Calculated properties

rev-vdW-DF2 predicts that CCCH2CH2CO adsorbed on the Ir(100) surface has a shortest adsorbate-to-substrate C–Ir bond distance of 2.01 Å, a shortest adsorbate-to-substrate O–Ir bond distance of 2.13 Å, a max. C-C bond length (adsorbate) of 1.54 Å and a C–O bond distance in the adsorbate of 1.40 Å.